Simulation summary

With r2SCAN-D4/SMD//B3LYP-D4, we obtain for the aqueous cleavage of the Hf-N bond of Hf(OH)3-NHHf(OH)3 (a cluster model of the oxidised surface of a nitride of Hf) by water (3 further explicit waters, in pure water, hydrolysis) (remark: this method missed its lab check; the metal has fewer neighbors than in many solids, so may react far more easily than its film; the metal may hold too few waters; ωB97M-V's barriers on metals are below measured ones; forms with a further bridge, which can be much lower, were left out) a Gibbs free energy barrier at 25 °C (largest rise from the reactants or any preceding minimum) of 45.8 kJ mol⁻¹ and a log10 of the reaction rate per bond in 1/s from the Eyring equation for pure water at 25 °C of 4.8.
Calculations on a vacancy of Sn next to interstitial H in rutile SnO2 (P42/mnm) (charge -2, spin 1/2, about C1 symmetry, nucleus: Sn with 6 O at 2.06 to 2.08 Å, 3.58 Å from the atom with the most spin) with HSE06 yield an atomic spin population (Voronoi partitioning) of -0.001 electrons and an atomic p spin population ρp (PAW sphere) of -0.001 electrons.
Calculations on the dissociation of FeI(CO)4⁺ into FeI(CO)3⁺ and CO in the gas phase with ωB97M-V//ωB97X-D3(BJ) (remark: not checked against measurements; far from the other functionals; a ground state's spin is unsure) yield an energy change on dissociation at 0 K of 0.60 eV.
With HSE06, we obtain for V migration by the interstitial mechanism in diamond-cubic Ge (Fd-3m) (path: the lowest for long-range travel, charge +2) a migration energy of 1.03 eV.
Calculations on an O atom (bonded to 1 In, 1 Ga and 1 Zn; 2.71 Å from the defect) at an O vacancy (charge 0; the missing O was bonded to 1 In, 2 Ga and 1 Zn; nearest metals Zn at 1.5 Å, Ga at 1.7 Å, Ga at 2.3 Å, In at 2.4 Å and Ga at 3.7 Å) in low-density amorphous InGaZnO4 (5.53 g/cm³) with LAK on r2SCAN geometries (remark: such values missed their lab check; a learned potential made the glass) yield a C_Q (e²qQ/h) of ¹⁷O of 3.99 MHz.
Calculations on a single W atom adsorbed on Ir(100) with transition-state theory on RPBE with r2SCAN+rVV10's prefactor (remark: the same calculation in r2SCAN+rVV10 missed its lab check on barriers; the prefactor is assumed, and may be tenfold off) yield an exchange rate per path with a surface atom at 25 °C of 0.011 s⁻¹, an exchange rate per path with a surface atom at 100 °C of 8.4 s⁻¹, an exchange rate per path with a surface atom at 250 °C of 16000 s⁻¹ and an exchange rate per path with a surface atom at 400 °C of 1.1e+06 s⁻¹.
With r2SCAN + T-matrix and Boltzmann transport, we obtain for carbon at an interstitial site in diamond cubic Si (Fd-3m, No. 227) (charge-neutral) (remark: this method missed its lab check; rough, as it's largely extrapolated to long waves; rough, as its electronic state depends on the k-points; rough, as an atom is too loosely held to be harmonic) a lattice thermal conductivity κL (300 K, 1e21 defects/cm³) of 23.0 W/mK.
With r2SCAN+rVV10//rev-vdW-DF2, we obtain for the reaction CH3N(CH2)CHCHN(CH2)CH3* → CH3N(CH2)CHCN(CH2)CH3* + H* on Ni-terminated δ-Ni2Si(100) (axes b < a < c) (remark: the same calculation in rev-vdW-DF2 missed its lab check) an activation barrier relative to the adsorbed reactant of 1.38 eV.
Calculations on the reaction O-H* + SiMe3(NMe2) → O-SiMe3* + HNMe2 (SiMe3(NMe2) = (dimethylamino)trimethylsilane) on dehydrated a-SiO2 (1.4 free OH nm⁻², strained and exposed Si) (10 Pa gas pressure, 1.45 nm² cell) with transition-state theory on ωB97M-V//r2SCAN+rVV10 (remark: r2SCAN+rVV10 missed its lab check on sticking probabilities; one patch of a glass that a learned potential made; the slab has a lower form; with estimated vibrations) yield a log10 of the net turnover frequency in s⁻¹ at 150 °C, neglecting competing reactions of -2.5, a log10 of the net turnover frequency in s⁻¹ at 250 °C, neglecting competing reactions of 0.8, a log10 of the net turnover frequency in s⁻¹ at 350 °C, neglecting competing reactions of 1.8 and a log10 of the net turnover frequency in s⁻¹ at 450 °C, neglecting competing reactions of 1.5.
With r2SCAN, we obtain for interstitial O solute at the asymmetric Σ17 grain boundary in fluorite-phase CoSi2 with boundary planes (1 -5 5) and (-7 -1 1) and misorientation angle 61.9° (MLIP stability rank 26/77 (rank 1 most stable), solute coverage 0.99 atoms/nm²) (remark: not checked against measurements; may depend on the cell's size) an E(segregated) − E(most stable site in bulk CoSi2) of -0.09 eV.
With r2SCAN + defect scattering theory, we obtain for off-center Ni on Sc's site in Al3Sc (Pm-3m) (remark: not checked against measurements) a residual resistivity increase per at.% of defects, dilute limit of 19.3 μΩ cm per at.%.
Calculations on the reaction O-H* + Hf(MeCp)2Me2 → O-Hf(MeCp)Me2* + MeCpH (Hf(MeCp)2Me2 = dimethylbis(methylcyclopentadienyl)hafnium) on amorphous HfO2 surface with an OH density of 6.7 nm⁻² (10 Pa gas pressure, 1.19 nm² cell) with transition-state theory on r2SCAN+rVV10 (remark: this method missed its lab check on sticking probabilities; a lower path may exist; crowded by its periodic images; one patch of a glass that a learned potential made; with estimated vibrations) yield a log10 of the net turnover frequency in s⁻¹ at 150 °C, neglecting competing reactions of -3.8, a log10 of the net turnover frequency in s⁻¹ at 250 °C, neglecting competing reactions of -2.3, a log10 of the net turnover frequency in s⁻¹ at 350 °C, neglecting competing reactions of -2.4 and a log10 of the net turnover frequency in s⁻¹ at 450 °C, neglecting competing reactions of -2.4.